DFT results

* monoclinic O2Zr, Nb at the Zr position (NbZr), net charge -1, spin quantum number 1, approx. C1 local symmetry: PBEsol on HSE06 geometries net spin on all the Nb atoms 1.24 electrons, net spin on all the O atoms 0.47 electrons, net spin on all the Zr atoms 0.28 electrons